Calculated properties

At the PBEsol ΔSCF on r²SCAN+rVV10 geometries level, a C atom (in C3H9O3Si; bonded to 3 H and Si; one of 2 alike) of the adsorbed product of the step O-SiMe3* + O3 → O-SiMe2(OOOMe)* (earlier: SiMe3(NMe2) binds at O-H and loses NMe2 as HNMe2) on α-cristobalite SiO2(101) with 4.9 Q³ silanols/nm² (coverage = 0.61/nm2) (remark: not checked against measurements; the product may have lower forms) shows a C 1s CLS (reference: C bonded to 3 H and 1 Si in gaseous TMSDMA) of 0.15 eV.
According to PBEsol ΔSCF on r²SCAN+rVV10 geometries, a C atom (bonded to 3 H and C; one of 2 alike) of intact adsorbed ZnEt2 on OH-terminated amorphous InGaZnO4 (6.9 OH nm⁻²) (coverage = 0.43/nm2) (remark: not checked against measurements; one small patch, and a learned potential made the glass; the surface is metastable, as it has a lower form) has a ΔE_B(C 1s) versus C bonded to 3 H and C in ZnEt2 vapour of -1.36 eV.
According to RPBE ΔSCF on r²SCAN+rVV10 geometries, a C atom (bonded to H and 2 C; one of 3 alike) of intact adsorbed pyridine on Ru(0001) slab with an ordered (2×2) overlayer of O adatoms in threefold hcp positions (¼ monolayer) (coverage = 0.99/nm2) (remark: not checked against measurements) has a core-level C 1s binding-energy shift (relative to C bonded to H and 2 C in gaseous pyridine, a mean over 3 such atoms, after adding the adsorbate-free surface's work function) of -1.02 eV.
According to r²SCAN ΔSCF on r²SCAN+rVV10 geometries, a C atom (bonded to 2 H, N and C; 3.3 Å above the adsorbate-free surface's top heavy atom; one of 2 alike) of intact adsorbed Ta(NtBu)(NEt2)3 on bare α-Al2O3(0001) (coverage 0.73 per nm²) (remark: not checked against measurements; partly dissociated, with a bond stretched by over 18%) has a core-level C 1s binding-energy shift (relative to C bonded to 2 H, N and C in gaseous Ta(NtBu)(NEt2)3, a mean over 6 such atoms) of -0.08 eV, an initial-state part of the C 1s shift (relative to C bonded to 2 H, N and C in gaseous Ta(NtBu)(NEt2)3, a mean over 6 such atoms) of 0.81 eV and a final-state (screening) part of the C 1s shift (relative to C bonded to 2 H, N and C in gaseous Ta(NtBu)(NEt2)3, a mean over 6 such atoms) of -0.89 eV.
At the HSE06 ΔSCF on r²SCAN+rVV10 geometries level, a C atom (bonded to H, 2 C and Ru; one of 9 alike) of intact adsorbed RuCp2 on bare Ge(100) slab with p(2×2) dimer buckling (coverage = 0.78/nm2) (remark: not checked against measurements; partly dissociated, with a bond stretched by over 18%) shows a core-level C 1s binding-energy shift (relative to C bonded to H, 2 C and Ru in gaseous RuCp2) of -0.40 eV.
At the PBEsol ΔSCF on r²SCAN+rVV10 geometries level, a C atom (in C6H16NSi; bonded to 3 H and C; one of 4 alike) of reacted SiH3(NiPr2) (split into C6H16ClNSi (with Cl from the slab, with no bond to the surface) and H (on Ge)) on Cl/Si0.5Ge0.5(100)-(2×1) with two Cl per dimer, one on each atom (coverage = 0.82/nm2) (remark: not checked against measurements; one random arrangement of the alloy; other products may be lower) shows a C 1s core-level shift (CLS) from the line of C with bonds to 3 H and to C in gas-phase SiH3(NiPr2) of -0.72 eV.
At the HSE06 ΔSCF on r²SCAN+rVV10 geometries level, a C atom (bonded to 3 H and C; one of 2 alike) of intact adsorbed acetylacetone (enol) on OH-terminated amorphous HfO2 (6.7 OH nm⁻²) (coverage = 0.84/nm2) (remark: not checked against measurements; one small patch, and a learned potential made the glass) shows a C 1s binding energy shift referenced to gas-phase 2,4-pentanedione (C bonded to 3 H and C), mean over 2 such atoms of -1.06 eV.
According to PBEsol ΔSCF on r²SCAN+rVV10 geometries, a C atom (in C4H10AlO; bonded to 3 H and C; one of 2 alike) of the adsorbed product of the step AlMe2(OiPr) → AlMe(OiPr)* + Me* on clean β-Si3N4(0001) surface (coverage = 0.67/nm2) (remark: not checked against measurements; the surface is metastable, as it has a lower form; the product may have lower forms) has a C 1s core-level shift with respect to C bound to 3 H and one C in gas-phase dimethylaluminum isopropoxide (DMAI) of 0.30 eV.
According to LAK ΔSCF on r²SCAN geometries, a C atom (bonded to 6 Ti at 2.03 to 2.16 Å; 4.1 Å from the defect's centre; 2.0 Å into the electrode from the electrode's outer plane) at N on C's site (2.1 Å into the electrode from the electrode's outer plane) in a stack of monoclinic-phase HfO2(001) capacitor with Ti3AlC(001) electrodes (remark: atoms' shifts narrowly missed their lab check; one small model of the interface; the stack's own moments are left out) has a C 1s BE shift vs. the same atom without the defect of 0.02 eV.
According to PBEsol ΔSCF on r²SCAN+rVV10 geometries, a C atom (in C6H18N3Sn; bonded to 3 H and N; one of 6 alike) of reacted Sn(NMe2)4 (split into C6H18FN3Sn (with F from the slab, with no bond to the surface) and C2H6N (on Si)) on Si(100)-(2×1), with one F on each dimer atom (coverage 0.85 per nm²) (remark: not checked against measurements; other products may be lower) has a shift in C 1s binding energy from that of C bonded to 3 H and N in tetrakis(dimethylamido)tin(IV) vapour of 0.48 eV.
According to PBEsol ΔSCF on HSE06 geometries, a C atom (bonded to 1 C at 1.65 Å and 3 Si at 1.89 to 2.00 Å; 2.1 Å from the defect's centre; 1.3 Å into the 4H-SiC from the interface at the Si face (0001) of 4H-SiC) at a regular C-C bond with added 2 F (charge -2; 0.2 Å into the amorphous SiO2 from the interface at the Si face (0001) of 4H-SiC) in a stack of SiO2/4H-SiC (polar faces, model 4) (remark: atoms' shifts narrowly missed their lab check; one small model of the interface; the passivant doesn't stay bonded at the defect) has a C 1s BE shift vs. the same atom without the defect of -1.09 eV, an initial-state contribution to the C 1s core-level shift relative to the same atom without the defect of -1.07 eV and a screening part of the defect-induced C 1s core-level shift (same atom, with vs. without the defect) of -0.02 eV.
According to r²SCAN ΔSCF on r²SCAN+rVV10 geometries, a C atom (in C6H18HfN3; bonded to 3 H and N; one of 6 alike) of the adsorbed product of the step O-H* + Hf(NMe2)4 → O-Hf(NMe2)3* + HNMe2 on (0001) surface of 4H-SiC with every top-layer Si atom terminated by a single OH (coverage = 1.02/nm2) (remark: not checked against measurements; an idealized termination; the product may have lower forms) has a carbon 1s core-electron binding-energy shift relative to C bonded to 3 H and N in gaseous Hf(NMe2)4, averaged over 8 such atoms of -0.92 eV, an initial-state term of the C 1s BE shift, ref. C bonded to 3 H and N in gaseous Hf(NMe2)4 (average of 8 such atoms) of 0.11 eV and a C 1s core-level shift, final-state (screening) term, referenced to the average over 8 C bound to 3 H and N in gaseous TDMAH of -1.03 eV.
At the PBEsol ΔSCF on r²SCAN+rVV10 geometries level, a C atom (bonded to 2 H, N and C) of intact adsorbed HNEtMe on bare Cu(111) (coverage 1.14 per nm²) (remark: not checked against measurements; the hole is probably overscreened in this small cell) shows a core-level C 1s binding-energy shift (relative to C bonded to 2 H, N and C in gaseous HNEtMe, after adding the adsorbate-free surface's work function) of -0.57 eV.
At the HSE06 ΔSCF on r²SCAN geometries level, the complex formed by a C dopant on an O site and a Ga dopant on a Zr site in baddeleyite (ZrO2) (charge -3, on the O site with 4 Zr at 2.15 to 2.27 Å, atom: C with 1 Ga at 1.95 Å and 3 Zr at 2.18 to 2.21 Å, part of the defect) (remark: such values missed their lab check) shows a ΔE_B(C 1s) relative to C_i (q = +4) of -12.27 eV.
According to RPBE ΔSCF on r²SCAN+rVV10 geometries, a C atom (bonded to 3 H and N; one of 6 alike) of intact adsorbed HfCp(NMe2)3 on pristine C54 TiSi2(001) (coverage = 0.64/nm2) (remark: not checked against measurements; the thin slab distorts; the surface is metastable, as it has a lower form; partly dissociated, with a bond stretched by over 18%; at best metastable, as a reacted form is lower) has a ΔBE(C 1s) vs. C bonded to 3 H and N in HfCp(NMe2)3(g) (adsorbate-free surface work function added) of -1.36 eV.
According to RPBE ΔSCF on r²SCAN+rVV10 geometries, a C atom (bonded to H and 2 C, and to Ir of the surface; one of 5 alike) of intact adsorbed aniline on clean Ir(111) surface (coverage = 0.98/nm2) (remark: not checked against measurements) has a core-level C 1s binding-energy shift (relative to C bonded to H and 2 C in gaseous aniline, a mean over 5 such atoms, after adding the adsorbate-free surface's work function) of -0.05 eV.